At the OFR2 level, La_{Sc} (next to 8 Mg and 6 Sc) in CaMg5Sc4 [P4/mmm] (1 of 16 replaced) (remark: doubtful: it includes the strain energy of another functional's geometry) shows a substitutional energy of 0.14 eV.
At the DFT-PBEsol level, P substituting for As in Ba2As [I4/mmm] (1 in 10) shows a substitutional energy of 0.24 eV.
According to DFT-HSE06, Te_{Se} (site 1 of 3) in Zn7S4Se3 [R3m] (1 of 9 replaced) (remark: doubtful: it includes the strain energy of another functional's geometry) has a substitutional energy of 0.84 eV.
According to DFT-r2SCAN, Zn_{In} in inverse perovskite Sc3InN (1 of 7 replaced) has a substitutional energy of 0.68 eV.
According to DFT-PBEsol, Ga substituting for Zn (12-fold site) in Zr3Zn3N [Fd-3m] (1 in 12) has a substitutional energy of -0.51 eV.
At the DFT-PBEsol level, S_{F} in SrMnF6 [R-3m] (1 of 24 replaced) (remark: doubtful: the cell isn't fully relaxed) shows a substitutional energy of 4.83 eV.
According to SevenNet-0 (machine-learned potential), Ga_{Zn} in NaZnP [P63/mmc] (1 of 8 replaced) has a substitutional energy of 0.22 eV.
At the PET-OMat-S (machine-learned potential) level, Se substituting for Te (site 5 of 5) in HfTi4Te10 [P-3m1] (1 in 30) (remark: doubtful: it includes the strain energy of another functional's geometry) shows a substitutional energy of -0.56 eV.